DFT results

When Sb impurity in tungsten (No. 229) is calculated with r2SCAN (remark: this method missed its lab check on differences between solutes), the activation energy for vacancy-mediated diffusion at equilibrium, referenced to the most stable site is 5.09 eV.